First-principles data

| compound | space group | theory | remark | electron effective mass [mₑ] |
|---|---|---|---|---|
| Cs2TlBr3 | Immm | r²SCAN | doubtful | 0.70 |
| K₃BP₂ | C2/c, no. 15 | LDA | - | 0.67 |